Computed values

According to HSE06, O vacancy in C14H8Cu2N6O [C2/c] has a transition level above valence band (0/-1) of 1.28 eV and a transition level below conduction band (0/-1) of 0.57 eV.
According to DD-RSH-CAM, a magnesium interstitial (Mg_i) in wolframite-type WMgO4 (remark: further charges may be stable) has a transition level above valence band (+2/0) of 4.46 eV and a transition level below conduction band (+2/0) of 1.71 eV.
According to r2SCAN+rVV10 with HSE06 band edges, Li on Hg's site in Mg2HgTe3 [Cc] has a transition level above valence band (0/-1) of 0.08 eV and a transition level below conduction band (0/-1) of 2.00 eV.
According to HSE06, a manganese-on-beryllium substitution (MnBe) in orthorhombic Be2PN3 [Cmc21] has a transition level above valence band (+2/+1) of 0.41 eV, a transition level below conduction band (+2/+1) of 5.92 eV, a transition level above valence band (+1/0) of 1.86 eV, a transition level below conduction band (+1/0) of 4.47 eV, a transition level above valence band (0/-1) of 5.48 eV and a transition level below conduction band (0/-1) of 0.85 eV.